First-principles data

According to r²SCAN, an O atom (bonded to 2 In and 1 Ga; 3.82 Å from the defect) at an O vacancy (charge 0; the missing O was bonded to 1 Ga and 2 Zn; nearest metals Ga at 1.5 Å, Zn at 1.5 Å, Zn at 2.2 Å, Ga at 3.2 Å and Ga at 3.6 Å) in amorphous InGaZnO4 (remark: not checked against measurements; a learned potential made the glass; with the core hole its sign may differ) has an initial-state O 1s binding-energy shift (relative to its element's mean in the defect-free film) of -0.36 eV and an initial-state O 1s binding-energy shift (relative to the same atom without the defect) of 0.17 eV.